Calculated properties

When LaHgSbS in R$\bar{3}$m, No. 166 is calculated with MACE-MPA-0 (machine-learned potential), the ΔH$_f$ is -1.05 eV atom⁻¹.
We ran PET-OMAD-S (machine-learned potential) on Nb$_7$Co$_6$ in R$\bar{3}$m, No. 166 (at 12 GPa) and found that its atomic volume is 13.1 Å^3/atom.